DFT results

According to scalar-relativistic Hartree-Fock, a pair of neutral Ge and Br atoms in vacuum (lowest electronic state found, relative to the separate atoms) (remark: not checked against measurements) has an interatomic potential at 2 Å of -1.170 eV.
According to PBEsol on HSE06 geometries, C on the O site (C_O) in MgO (Fm3̄m, no. 225) (charge +1, spin 3/2, about Oh symmetry, nucleus: Mg with 5 O at 1.98 to 2.10 Å and 1 C at 2.25 Å, 2.25 Å from the atom with the most spin, mean of 6 alike) has an e²qQ/h for ²⁵Mg of -0.41 MHz and a Voronoi spin population of the atom of 0.045 electrons.
At the RPBE at r2SCAN's lattice level, a C-site vacancy neighboring B on the Si site (V_C–B_Si) in 4H-SiC (4H polytype, charge +1, C3v symmetry) shows an average distance between the defect B atom and 3 neighboring C atoms of 1.632 Å.
At the DFT-r2SCAN level, an O atom (bonded to 2 In and 1 Ga; 2.81 Å from the defect) at an O vacancy (charge +2; the missing O was bonded to 1 In and 2 Ga; nearest metals Ga at 1.9 Å, Ga at 2.0 Å, In at 2.4 Å, Ga at 3.3 Å and Ga at 3.5 Å) in amorphous InGaZnO4 of low density (4.75 g/cm³) (remark: such values missed their lab check; a learned potential made the glass) shows a NQCC C_Q for ¹⁷O of 5.36 MHz and an EFG asymmetry parameter η of 0.21.
At the r2SCAN+rVV10//rev-vdW-DF2 level, atomic hydrogen on the silicon-terminated (112) face of tetragonal MoSi₂ precovered with chlorine at 8.1 atoms/nm² (1.24 nm² cell) (remark: the same calculation in rev-vdW-DF2 missed its lab check on clean surfaces; the surface itself rearranges; the layer has a lower arrangement that the search missed; may include a further rebuilding of the surface) shows a formation energy relative to H₂(g) of -0.29 eV and an E_ads − E_ads(clean surface), positive if weaker of 0.34 eV.
At the r2SCAN+rVV10 level, the reaction Si-N + HBr → Si-Br + H-N of one molecule with one Si-N bond in hydrogenated amorphous silicon carbonitride (a-SiCN:H, 39 at.% H, Si₃₆N₂₂C₂₈H₅₄ cell) (at one 1.77 Å bond picked as typical, with the attacked Si bonded to 1 N and 3 C, and the leaving N to 3 Si at angles of 113° and 119° to the bond, at the transition state) (remark: the glass is a bond-switching model; the highest of 2 saddles) shows a Bader charge on the attacked Si atom of 2.52 e, a partial charge (Bader) on the leaving N of -1.98 e, a Bader charge on the Br atom of the molecule of -0.62 e and a Bader charge q(H) of the transferred atom of 0.45 e.
At the rev-vdW-DF2 level, the reaction Ti(NH3)Cl4* → Ti(NH2)Cl4* + H* on N/Ti-terminated TiN(100) (remark: this method puts whole depositions too far uphill) shows a reaction energy with each species adsorbed separately of 0.91 eV.
According to DFT-PBEsol, (Al, Sb) co-doped anatase TiO₂ (2 Al_Ti + 2 Sb_Ti in 8 f.u.) (lowest arrangement found, stress-free, space group C2/m) (remark: not checked against measurements) has a calculated band gap of 2.2 eV.
At the LC-ωPBE-D3(BJ)/SMD//B3LYP-D4 level, the cleavage of the Ge–Si bond by aqueous F⁻ in the Ge(OH)₂F-SiH₃ cluster model of SiGe (3 further explicit waters, etchant at 1 mol/L, associative path) (remark: this method missed its lab check) shows a ΔGRC relative to isolated reactants (T = 25 °C) of 27.6 kJ/mol, a ΔG for forming the first intermediate, an adduct, from the separate reactants at 25 °C of 13.4 kJ/mol, a G(TS2) − G(separated reactants) for the Ge–Si bond-breaking step at 25 °C of 173.5 kJ/mol, a Gibbs free energy of the second intermediate (bond cleaved, new group on the central atom) relative to the separated reactants at 25 °C of 166.3 kJ/mol and a ΔGPC relative to isolated reactants (T = 25 °C) of -15.3 kJ/mol.
According to HSE06 (partly with r2SCAN force constants) + T-matrix and Boltzmann transport, Cl on the O site (Cl_O) in rutile GeO₂ (P4₂/mnm, no. 136) (charge +1, no free-carrier scattering, 1e20 defects/cm³, averaged over directions) (remark: the same calculation in r2SCAN missed its lab check on dopants that give free carriers; the defect's scattering is probably a little low; rough, as an atom is too loosely held to be harmonic) has a lattice thermal conductivity at room temperature with defect scattering from force-constant changes only of 41.7 W/m·K.
According to transition-state theory on r2SCAN+rVV10, the reaction Mo(CO)6 → Mo(CO)5* + CO at a full inhibitor layer of butyltrihydroxysilane (bound by Si(nBu)(OH)3 + OH* → SiC4H11O3* + H2O; 3.6 per nm²), less one molecule per cell, on amorphous Al2O3 with 7.2 OH per nm² (1.11 nm² cell, gas at 10 Pa) (remark: not checked against measurements; one patch of a glass that a learned potential made; the slab has a lower form; with estimated vibrations) has a log10 of the first-order pre-exponential factor for reaction of the adsorbed species in s⁻¹ at 250 °C of 12.6 and a lg(k/s⁻¹) for the reaction starting from the adsorbed state, 250 °C of -10.6.
According to DFT-r2SCAN, an O atom (bonded to 2 Ga and 1 Zn at 1.84 to 1.95 Å) in amorphous multicomponent oxide with In, Ga and Zn cations in a mole ratio of 1:4:1 (defect-free, quenched sample 1) (remark: such values missed their lab check; a learned potential made the glass) has a NQCC C_Q for ¹⁷O of 4.43 MHz and an EFG asymmetry parameter η of 0.45.
At the r2SCAN on r2SCAN+rVV10 geometries level, a surface Al atom (bonded to 6 Ni and 2 Al, and to Cl of the adsorbate; 0.2 Å above the adsorbate-free surface's top heavy atom; one of 4 alike) beside intact adsorbed MoCl5 on bare (110) face of NiAl (coverage 1.08 per nm²) (remark: may be in another magnetic state) shows a ground-state partial charge on Al from Bader analysis of 1.77 e and a net Bader charge of the core-ionized aluminum atom, core-hole charge included of 0.36 e.
According to ωB97X-D3(BJ), an intermediate of the gas-phase oxidative addition Ru(dmbd)(CO)2 + CH4 → RuH(dmbd)(CH3)(CO)2 (singlet, with both the old and the new bonds; dmbd: 2,3-dimethylbutadiene) has a d(C–H) for the bond broken by the reaction of 1.12 Å, a Mayer bond order (MBO) of the C–H bond cleaved during the reaction of 0.87, a Ru-C internuclear distance for the bond formed in going from reactants to products of 2.70 Å, a Mayer bond order of the Ru–C bond formed in the reaction of 0.19, a Ru-H internuclear distance for the bond formed in going from reactants to products of 2.03 Å and a Mayer bond order of the Ru–H bond formed in the reaction of 0.13.
At the r2SCAN+rVV10 level, a substrate-free HfO₂ film 8 cation layers thick, cut parallel to the (112) plane of the tetragonal P42/nmc crystal (indexed on a 3.6 × 3.6 × 5.2 Å cell, with 5 H2O taken up on each face per 36 Å² cell) (remark: not checked against measurements; the film left that phase as it relaxed, and what it became depends on the search; some molecules are loosely bound and turn easily; sensitive to the arrangement of H) shows a magnitude of the vacuum-level step across the film of 0.01 eV.
At the scalar-relativistic r2SCAN level, an isolated pair of neutral S and V atoms (lowest electronic state found, spin-unrestricted) shows a spin-squared expectation value ⟨S²⟩ at 1.8 Å of 3.83.
According to r2SCAN+rVV10, an O atom (in ClMoO2; bonded to Mo, and to Zr of the surface; one of 2 alike) of the adsorbed product of the step MoO2Cl2 → MoO2Cl* + Cl* on bare m-ZrO₂(1̄11) surface (coverage 0.75 per nm²) (remark: the product may have lower forms) has an oxygen–molybdenum bond length of 1.76 Å, a r(O_ads–Zr_surf) of 2.33 Å and a z − z(top heavy atom of the adsorbate-free surface) of 0.7 Å.
According to r2SCAN+SOC, YRhGa (Pnma, no. 62) (r2SCAN structure, axes b < a < c) has a Fermi velocity averaged over the Fermi surface of 4.36 ×10⁵ m/s.
At the transition-state theory on r2SCAN+rVV10 level, one HCl molecule in Si₂₇C₁₈O₄₅H₅₄ supercell representing low-k OSG (SiCOH) with 2 terminal methyls per 3 Si (at one cell's bottleneck, centred 1.96 Å from the nearest atom of the undisturbed glass, closest contact H to O 1.91 Å) (remark: not checked against measurements; the glass is a bond-switching model; may hold only below about 10^5 Pa; a lower path may be missing; uncertain by an order of magnitude or more; a real film may be far more permeable) shows a log_10 of the 25 °C dilute-gas permeability through that cell, expressed in mol s⁻¹ m⁻¹ Pa⁻¹ of -13.0.
According to optB88-vdW//rev-vdW-DF2, the decomposition of surface-bound CH₂NCH₂ to surface-bound CH₂NCH and hydrogen adatom on Cu(111) (remark: the same calculation in rev-vdW-DF2 missed its lab check) has an Ea from the adsorbed reactant of 1.27 eV.
According to PBEsol + Boltzmann transport with a constant mean free path, Ni₁₃Ga₉ (C2/m, no. 12) (r2SCAN structure, axes b < c < a) (remark: not checked against measurements) has an orbital MR (B ⊥ I, Bλ = 100 T nm, three-axis average) of 3.1 %, an orbital MR (B ⊥ I, Bλ = 1000 T nm, three-axis average) of 66 %, a longitudinal orbital MR (three-axis average, field × mean free path = 100 T nm) of 1.7 % and a longitudinal orbital MR (three-axis average, field × mean free path = 1000 T nm) of 27 %.
According to transition-state theory with Eckart tunneling on r2SCAN-D4//ωB97X-D3(BJ), the gas-phase ligand substitution of the iridium acetylacetonate complex Ir(acac)(CO)₂ with BCl₃ yielding IrCl(CO)₂ and BCl₂OC(CH₃)(CHC(CH₃)(O)) (acac: acetylacetonate) (remark: not checked against measurements; overstated, as the saddle lies below the reactants) has a log10 k at 100 °C (high-pressure limit, k in cm³ molecule⁻¹ s⁻¹) of -16.8, a log10 k at 200 °C (high-pressure limit, k in cm³ molecule⁻¹ s⁻¹) of -16.4, a log10 k at 300 °C (high-pressure limit, k in cm³ molecule⁻¹ s⁻¹) of -16.2 and a log10 k at 400 °C (high-pressure limit, k in cm³ molecule⁻¹ s⁻¹) of -16.0.
At the DFT-PBEsol level, Cu on Ni's site in MnP-type NiSi (Pnma) (remark: not checked against measurements) shows a lowest principal value of the force dipole tensor (positive when it dilates the crystal) of 1.6 eV, a second-largest principal component of the elastic dipole tensor (positive if the defect expands the lattice) of 3.1 eV and a maximum eigenvalue of the elastic dipole tensor Pij (positive = expansive) of 3.5 eV.
According to PBE0-D3(BJ)/SMD//B3LYP-D4, the splitting of the silicon–hydrogen bond of Si(GeH₃)₂(SiH₃)–H (a cluster mimicking SiGe) by the OH⁻ anion in water (3 further explicit waters, etchant at 1 mol/L, an alternative to the lowest path found, associative path) (remark: this method missed its lab check) has a ΔG‡ at 25 °C (maximum rise in G from the reactants or any prior minimum) of 83.0 kJ/mol.
At the optB88-vdW//rev-vdW-DF2 level, HCOOH* dissociation into HCO* and OH* on Mo(110) (remark: not checked against measurements) shows a reaction energy with each species adsorbed separately of -1.49 eV.
According to DFT (LDA), Al,Ge-codoped polar orthorhombic (Pca2_1) ZrO₂ with Al on 6.25% and Ge on 3.12% of the cation sites and compensating vacancies on 1.56% of the O sites (stress-free, one quasi-random Zr29Al2GeO63 cell) (remark: the polar phase is strongly distorted) has an average clamped static dielectric constant of 32.1, an εa at fixed strain (static, long axis) of 20.6, a constant-strain static dielectric constant, b-axis component of 28.7 and an εc at fixed strain (static, polar axis) of 47.0.
At the HSE06 ΔSCF on HSE06+D3(BJ) geometries level, an O atom (bonded to 3 Hf at 2.00 to 2.11 Å; 3.8 Å from the defect's centre; 4.4 Å into the amorphous HfO2 from the interface) at an O dangling bond (backed by three Hf) (charge -1; 2.0 Å into the amorphous HfO2 from the interface) in a stack of amorphous HfO2 on monolayer WS2 (remark: atoms' shifts narrowly missed their lab check; one small model of the interface) shows an O 1s core-level shift (CLS) referenced to the same atom in the defect-free cell of -0.33 eV.
At the scalar-relativistic LDA level, a pair of neutral Ga and Sr atoms in vacuum (lowest electronic state found, relative to the separate atoms) (remark: not checked against measurements) shows an interatomic potential at 1.2 Å of 60.62 eV, an interatomic potential at 1.3 Å of 41.00 eV, an interatomic potential at 1.4 Å of 27.98 eV, an interatomic potential at 1.5 Å of 19.30 eV, an interatomic potential at 1.6 Å of 13.46 eV and an interatomic potential at 1.8 Å of 6.617 eV.
According to TASK, N substituting for the Ge atom at a dangling-bond site (three Ge back bonds) near the Al₂O₃/Ge(001) interface (0.3 Å into the Ge from interface 1, the upper (001) face of Ge against Al2O3) (remark: one site in one model; the same calculation in HSE06 missed its lab check) has an ε(0/-1) − E_VBM, Ge of 0.65 eV.
At the r2SCAN + T-matrix and Boltzmann transport level, P on B's site in cubic BAs (F-43m) (neutral, 1e20 defects/cm³) (remark: this method missed its lab check; rough, as its electronic state depends on the k-points) shows a ⟨τph-def⁻¹⟩ at 1.5 THz (IFC perturbation only) of 11 ns⁻¹, a ⟨τph-def⁻¹⟩ at 2 THz (IFC perturbation only) of 180 ns⁻¹, a ⟨τph-def⁻¹⟩ at 3 THz (IFC perturbation only) of 170 ns⁻¹, a ⟨τph-def⁻¹⟩ at 4 THz (IFC perturbation only) of 75 ns⁻¹, a ⟨τph-def⁻¹⟩ at 6 THz (IFC perturbation only) of 67 ns⁻¹ and a ⟨τph-def⁻¹⟩ at 8 THz (IFC perturbation only) of 62 ns⁻¹.
At the ωB97M-V//ωB97X-D3(BJ) level, the gas-phase dissociation CH2FCH2⁺ (rearranged) → CH2F⁺ + CH2 (parent molecule: 2-fluoroethyl radical) (remark: not checked against measurements) shows a fragmentation energy at 0 K of 5.66 eV.
According to PBEsol on HSE06+D3(BJ) geometries, a Se vacancy (charge -1; spin moment 1 μB; 1.6 Å into the monolayer WSe2 from the interface; nearest its centre are W at 2.4 Å, W at 2.5 Å and W at 2.6 Å) in a stack of a-HfO₂-coated WSe₂ monolayer (remark: atoms' shifts narrowly missed their lab check; one small model of the interface) has a defect-induced initial-state W 4f core-level shift for one atom 2.4 Å from the defect center of -0.40 eV, a defect-induced initial-state W 4f core-level shift for one atom 2.5 Å from the defect center of -0.62 eV, a defect-induced initial-state W 4f core-level shift for one atom 2.6 Å from the defect center of -0.54 eV, a defect-induced Se 3d core-level binding energy shift (initial-state approximation, mean of 2 atoms at 3.1 Å from the defect centre) of -0.31 eV, a defect-induced Se 3d core-level binding energy shift (initial-state approximation, mean of 2 atoms at 3.2 Å from the defect centre) of -0.32 eV and a defect-induced Se 3d core-level binding energy shift (initial-state approximation, mean of 2 atoms at 3.3 Å from the defect centre) of -0.32 eV.